First-principles data

r2SCAN+rVV10 run on individual Sr atom on a free-standing 1H-MoS2 membrane with a hole of one Mo atom and the six S atoms bonded to it, at the transition state for passing through finished: distance from the sheet's mid-plane = 0.00 Å, Bader charge of Sr = 1.28 e, Hirshfeld moment of Sr = 0.23 μB, net spin moment = 4 μB, shortest Sr-Mo distance = 3.09 Å, deformation energy of the sheet = 0.15 eV
one-shot HSE06 on r2SCAN+rVV10 orbitals and geometries run on isolated TiO2(100) slab of 8 cation layers cleaved from bulk anatase (I41/amd), 2×1 cell, with 4 H2O taken up on each face per 72 Å² cell (remark: not checked against measurements; sensitive to the arrangement of H; one-shot gaps come out too wide in this compound; the k-mesh can miss a band edge) finished: electron affinity (mean of both faces) = 3.08 eV, calculated band gap (counting any surface states) = 4.34 eV
DFT-r2SCAN run on amorphous oxide with a metal composition of In:Ga:Zn = 3:1:2, O atom (bonded to 2 In and 2 Zn at 1.97 to 2.21 Å), defect-free, quenched sample 5 (remark: such values missed their lab check; a learned potential made the glass) finished: quadrupole coupling C_Q of ¹⁷O = -1.68 MHz, field-gradient asymmetry η = 0.47
optB88-vdW//rev-vdW-DF2 run on atomic Si adsorbed on Si-terminated Mo3Si(110) (remark: the same calculation in rev-vdW-DF2 missed its lab check) finished: formation energy (against SiH4(g) and H2(g)) = -0.39 eV
harmonic transition-state theory on r2SCAN+rVV10//rev-vdW-DF2 run on the reaction NiCl2* + Al* → AlCl* + NiCl* on Al/Ni-terminated NiAl(110) (remark: the same calculation in rev-vdW-DF2 missed its lab check on barriers; a lower minimum lies just before the saddle) finished: log10 of the forward rate constant in s⁻¹ (200 °C, per site at unit coverages) = 12.0, log10 of the forward rate constant in s⁻¹ (300 °C, per site at unit coverages) = 12.1, log10 of the forward rate constant in s⁻¹ (400 °C, per site at unit coverages) = 12.1
HSE06-D3//r2SCAN+rVV10 run on OH adsorbed on aminated monoclinic HfO2(001), with 3.8 bridging NH2 and 3.8 bridging OH per nm², coverage 0.95 per nm², intact (remark: not checked against measurements; the surface is metastable, as it has a lower form) finished: adsorption energy (negative if bound) = -1.27 eV
LAK on r2SCAN geometries run on amorphous oxide with a metal composition of In:Ga:Zn = 4:1:1, O atom (bonded to 2 In and 2 Ga; 3.82 Å from the defect) at interstitial H (charge -1; as H on metal; nearest metals In at 1.9 Å, In at 2.2 Å, In at 2.5 Å, In at 2.6 Å and Zn at 3.2 Å) (remark: such values missed their lab check; a learned potential made the glass; usually not the lowest form at this charge; includes a lasting rearrangement of the glass) finished: quadrupole coupling C_Q of ¹⁷O = -2.29 MHz
r2SCAN+rVV10 run on hydroxylated α-cristobalite SiO2(101) (single silanols, 4.9 OH/nm²), band of the O-H stretch of hydrogen-bonded OH bonded to Si (one mode per cell) at the reacting site after the step O-HfCl3* + N2H4 → O-HfCl2(NHNH2)* + HCl (earlier: HfCl4 binds at O-H and loses Cl as HCl), 1.6 nm² cell (remark: not checked against measurements; the product may have lower forms) finished: infrared intensity (per cell, field normal to the surface) = 230 km/mol
B2GP-PLYP-D3(BJ)//ωB97X-D3(BJ) run on gaseous Ta(NH2)3, name: triamidotantalum (remark: not checked against measurements; spin-contaminated; more diffuse functions might bind the anion more; the ion is at best metastable) finished: adiabatic electron affinity = -0.19 eV, anion vertical detachment energy = -0.02 eV
r2SCAN-D4//ωB97X-D3(BJ) run on gas-phase dissociative electron attachment e⁻ + SiCl3(OMe) → SiCl3⁻ + OCH3 (remark: not checked against measurements) finished: thermochemical threshold energy at 0 K = 1.97 eV
PBEsol + Kubo-Greenwood run on osmium monosilicide (Pm-3m), chemical (antisite) disorder, long-range order parameter 0.75, where 1 is ordered and 0 random, atoms at rest, averaged over directions (remark: not checked against measurements; the true value may be far higher, owing to localization; run without spin, though such a defect may be magnetic; spin-orbit coupling, which is left out, would probably raise it; the lattice partly rebuilt itself on relaxing) finished: residual resistivity = 298 μΩ cm
DD-PBE0 on HSE06 geometries run on diamond cubic silicon (Fd-3m), Zn_Si–O_i complex, charge -1, spin 1/2, about Cs symmetry, nucleus: Si with 4 Si at 2.36 to 2.37 Å, 5.56 Å from the atom with the most spin finished: net spin on the atom (in its Voronoi cell) = 0.057 electrons
transition-state theory on HSE06-D3(BJ)//r2SCAN+rVV10 run on native copper oxide modeled as Cu2O(100) with 5.6 bridging OH nm⁻², reaction Hf(NMe2)4 → Hf(NMe2)3* + NMe2* (Hf(NMe2)4 = tetrakis(dimethylamido)hafnium) at a full inhibitor layer of butylphosphonic acid (bound by BuPO3H2 + OH* → PC4H10O3* + H2O; 5.6 per nm²), 1.43 nm² cell, gas at 10 Pa (remark: not checked against measurements; a surface atom is drawn up, over an unknown barrier; an inhibitor lifts off the surface, over an unknown barrier; from a constrained structure, not a true saddle; includes a rearrangement of the surface; its electronic state is in doubt; with estimated vibrations) finished: log10 of the rate constant of the reaction from the adsorbed state in s⁻¹ (250 °C) = -59.1
DD-PBE0 run on N on O's site in amorphous In-Ga oxide (In:Ga = 3:1), at an O site originally bonded to Ga at 1.81 Å, Ga at 1.99 Å, In at 2.10 Å (remark: a learned potential made the glass; not checked against measurements, and a related check on crystals missed; a single hole may be bound too weakly; one site in one model) finished: transition level below conduction band (+1/0) = 0.21 eV, transition level above valence band (+1/0) = 2.80 eV
DFT (LDA) run on AlN (wurtzite, overall cation-site occupancy: Mg 25%, Zr 25%, dopants in full columns along c), stress-free, Al24Mg12Zr12N48 cell, single domain (remark: the same calculation in r2SCAN+rVV10 missed its lab check) finished: piezoelectric constant d33 = 30.2 pm/V, piezoelectric constant d31 = -10.7 pm/V, piezoelectric constant d15 = -2.5 pm/V, piezoelectric constant d33,f of a clamped film (along c) = 16.06 pm/V
DFT-HSE06 run on interstitial O in amorphous In-Ga-Zn oxide (In:Ga:Zn = 2:1:1), mean over sites (remark: a learned potential made the glass; not checked against measurements, and a related check on crystals missed; the RPA puts such levels lower in energy) finished: transition level below conduction band (0/-2) = 0.85 eV
rev-vdW-DF2//r2SCAN+rVV10 run on disordered RuO2 on Ru(0001) with an OH density of 3.8 nm⁻² (ruthenium native-oxide model), reaction Ru(tmm)(CO)3 → Ru(tmm)(CO)2* + CO (Ru(tmm)(CO)3 = tricarbonyl(trimethylenemethane)ruthenium) at a full inhibitor layer of butanethiol (bound by BuSH + OH* → C4H9S* + H2O; 3.8 per nm²), 1.57 nm² cell (remark: not checked against measurements; a higher saddle may lie on the way; from a constrained structure, not a true saddle; its electronic state is in doubt; one patch of a glass that a learned potential made; other bonds change too; the true top may be higher) finished: transition-state energy (relative to the separated reactants) = 2.67 eV, activation barrier (from the adsorbed state) = 3.20 eV, shift of the transition-state energy by the inhibitor (inhibited less uninhibited surface, each at its best site) = 2.08 eV
PBE0-D4//rev-vdW-DF2 run on solid Fe(C7H16N3)2(tmeda) (C7H16N3 has SMILES CC(C)[N-]N=NC(C)(C)C), molecular crystal, space group C2/c, 2 formula units per primitive cell (remark: the same calculation in rev-vdW-DF2 missed its lab check on differences between like compounds) finished: static sublimation energy (no vibrations) = 117.2 kJ/mol, sublimation enthalpy at 298 K (estimated as the static energy minus 2RT) = 112.2 kJ/mol, D4 dispersion part of the static sublimation energy = 135.9 kJ/mol
a collision-limit estimate on PBE0-D3(BJ) run on gas-phase reaction SnEt2 → SnEt + Et (remark: not checked against measurements) finished: log10 of an upper bound on the high-pressure rate constant in s⁻¹ (200 °C) = -2.9, log10 of an upper bound on the high-pressure rate constant in s⁻¹ (300 °C) = 1.0, log10 of an upper bound on the high-pressure rate constant in s⁻¹ (400 °C) = 3.8
r2SCAN-D4/SMD//B3LYP-D4 with 12 explicit outer waters run on the aqueous equilibrium [Zr(OH)2(H2O)6]²⁺ + C3H4O4 ⇌ [Zr(C3H3O4)(OH)(H2O)5]²⁺ + 2 H2O, ligand, in any protonation state: malonate (remark: not checked against measurements, and ωB97M-V/SMD's mean absolute error on binding constants is 1.8 log units) finished: log10 of the equilibrium constant at 25 °C = 1.0
ωB97M-V//ωB97X-D3(BJ) run on removal of one bromine atom from an isolated SiFBr2I molecule to leave SiFBrI (remark: not checked against measurements) finished: bond dissociation energy at 0 K = 3.85 eV
DFT (LDA) run on wurtzite AlN co-doped with Li (16.7% of cation sites) and P (16.7% of cation sites), stress-free, one quasi-random Al32Li8P8N48 cell (remark: the gap is narrow, which makes responses unsure) finished: longitudinal sound speed along c at open circuit = 9.22 km/s
rev-vdW-DF2 run on CCHNC/CoSi(100) with mixed Co/Si termination finished: shortest bond from adsorbate C to surface Si = 1.83 Å, shortest bond from adsorbate C to surface Co = 1.80 Å, C-C bond length within the adsorbate = 1.41 Å, C-H bond length within the adsorbate = 1.09 Å, longest C-N bond length within the adsorbate = 1.40 Å
scalar-relativistic MP2 run on an isolated pair of neutral F and Bi atoms, lowest electronic state found, classical scattering by the repulsive part of the potential, by centre-of-mass energy (remark: not checked against measurements) finished: momentum-transfer cross section (at 100 eV) = 3.55 Å², momentum-transfer cross section (at 300 eV) = 2.18 Å², momentum-transfer cross section (at 1000 eV) = 1.11 Å², momentum-transfer cross section (at 3000 eV) = 0.542 Å²
rev-vdW-DF2//r2SCAN+rVV10 run on clean tungsten (110) surface, reaction HfCp(NMe2)3 → C11H22HfN3* + H* (by C-H scission; HfCp(NMe2)3 = (cyclopentadienyl)tris(dimethylamido)hafnium) at a full inhibitor layer of butyl(dimethylamino)dimethylsilane (bound by SiMe2(nBu)(NMe2) → SiC8H20N* + ½ H2; 2.0 per nm²), 1.48 nm² cell (remark: not checked against measurements) finished: transition-state energy (relative to the separated reactants) = 0.86 eV, activation barrier (from the adsorbed state) = 1.70 eV, shift of the transition-state energy by the inhibitor (inhibited less uninhibited surface, each at its best site) = 3.53 eV
DFT-r2SCAN run on a-InGaZnO4, O atom (bonded to 2 In and 1 Ga; 3.03 Å from the defect) at interstitial H (charge +1; as a hydroxyl; nearest metals Ga at 2.3 Å, In at 2.6 Å, Ga at 2.6 Å, Zn at 2.7 Å and Ga at 2.9 Å) (remark: not checked against measurements; a learned potential made the glass; without the cell's charged background, about 0.2 eV higher per unit of positive charge; with the core hole its sign may differ) finished: initial-state O 1s binding-energy shift (relative to its element's mean in the defect-free film) = 0.12 eV, initial-state O 1s binding-energy shift (relative to the same atom without the defect) = 0.11 eV
DFT (LDA) run on Ba-substituted perovskite SrTiO3 (1 Ba on Sr sites per 4 formula units), (111) film clamped to the lattice of SrRuO3, space group Pm, pseudocubic axes a ≤ b ≤ c, single domain at 0 K and fixed strain (remark: the same calculation in r2SCAN+rVV10 missed its lab check; functionals disagree on how polar it is; for one orientation of the dopants; seems to include a switch that may be irreversible; the cell is polar, so this may be a frozen ferroelectric's response; its symmetry isn't settled; omits the quantum motion that keeps real SrTiO3 non-polar) finished: permittivity between fields of ±1 MV/cm (normal to the film) = 293, polarization induced by 1 MV/cm (normal to the film, in the stiffer sense) = 15.90 μC/cm², energy density stored at 1 MV/cm (normal to the film, in the stiffer sense) = 5.68 J/cm³
CCSD(T)//ωB97X-D3(BJ) run on appearance of Br⁺ from gaseous PH2Br under electron impact (co-products: PH2 + 2 e⁻) (remark: not checked against measurements) finished: thermochemical threshold energy at 0 K = 14.33 eV
binary-encounter-Bethe (BEB) theory on Hartree-Fock orbitals with an ωB97M-V threshold run on gaseous SnH2F, name: fluorodihydridotin (remark: not checked against measurements) finished: electron-impact ionization rate coefficient (Maxwellian electrons, kT = 2 eV) = 2e-16 m³/s, electron-impact ionization rate coefficient (Maxwellian electrons, kT = 3 eV) = 1.4e-15 m³/s, electron-impact ionization rate coefficient (Maxwellian electrons, kT = 5 eV) = 8.1e-15 m³/s, electron-impact ionization rate coefficient (Maxwellian electrons, kT = 10 eV) = 4e-14 m³/s
CCSD(T) with measured sublimation enthalpies run on gas-to-solid reaction forming one Ru(s) from RuCl4(g) and 2/3 Al(CH3)3(g), with 2/3 AlCl3(g) and 2 CH3Cl(g) as by-products finished: reaction enthalpy at 298 K = -4.42 eV
BEEF-vdW on rev-vdW-DF2 geometries run on hydroxylated α-Al2O3(0001), with 15.3 bridging OH per nm², ordered monolayer of the silanetriol C12H12O3Si (O-H* + R-Si(OH)3 → O-Si(OH)2R* + H2O, R = biphenyl-4-yl) (remark: this kind of calculation missed its lab check; the silanes aren't cross-linked) finished: packing density with the lowest energy per molecule (out of 3.41 and 5.11) = 3.41 molecules/nm²
PBEsol on rescaled r2SCAN geometries run on silver (Fm-3m), Ga_Ag–In_Ag defect pair, 108-site supercell, 5.04 Å apart, on lattice sites 5.03 Å apart, sharing 2 host neighbours (remark: the same calculation in r2SCAN missed its lab check on indium's pairs in Cu and Ag) finished: binding energy (positive if they attract) = -0.019 eV